{"formula": "Be_Ta substitutional defect in amorphous Ta₃₉Al₁₄N₄₇", "case": "arithmetic mean over sites", "xc": "RPBE on r2SCAN geometries", "remark": "not checked against measurements; a learned potential made the glass; only 1 site gave a value; sites were chosen for an easy hop of the host's atom", "binding energy to a neighboring Ta vacancy (positive = attractive) [eV]": 0.06, "ΔQ relative to Ta self-diffusion (ΔE_m − E_b, vacancy mechanism, E_b > 0 for attraction) [eV]": -1.59}
{"formula": "Re_Ta substitutional defect in amorphous TaB₂", "case": "arithmetic mean over sites", "xc": "DFT (r2SCAN)", "remark": "not checked against measurements; a learned potential made the glass; sites were chosen for an easy hop of the host's atom", "binding energy to a neighboring Ta vacancy (positive = attractive) [eV]": -0.01, "hopping barrier to a neighbouring vacant Ta site [eV]": 1.62, "ΔQ relative to Ta self-diffusion (ΔE_m − E_b, vacancy mechanism, E_b > 0 for attraction) [eV]": -0.26}
{"formula": "Si_Ta substitutional defect in amorphous Ir₄₅Ta₅₅", "case": "arithmetic mean over sites", "xc": "RPBE on r2SCAN geometries", "remark": "not checked against measurements; a learned potential made the glass; only 2 sites gave a value; sites were chosen for an easy hop of the host's atom", "binding energy to a neighboring Ta vacancy (positive = attractive) [eV]": -0.64, "hopping barrier to a neighbouring vacant Ta site [eV]": 0.56}